Computed values

One HF molecule in amorphous GeO2 (at one cell's lowest site, centred 2.44 Å from the nearest atom of the undisturbed glass, closest contact H to O 1.61 Å) was studied in rev-vdW-DF2 on r²SCAN+rVV10 geometries (remark: not checked against measurements; a learned potential made the glass), where its solution energy (from the free gas, negative if bound) equals -0.53 eV.
Within r²SCAN on r²SCAN+rVV10 geometries, one He atom in amorphous SiOₓ with x = 1.5 (modelled as Si44O66) (at one cell's lowest site, centred 3.02 Å from the nearest atom of the undisturbed glass, closest contact He to O 3.03 Å) (remark: not checked against measurements; the glass is a bond-switching model) is found to have a solution energy (from the free gas, negative if bound) of 0.00 eV.